First-principles data

With DFT (r2SCAN), we obtain for CaIr3B (Pm-3m) a volume of 15 Å³/atom.

With DFT (r2SCAN), we obtain for YZn2Si (Amm2) a volume of 18 Å³/atom.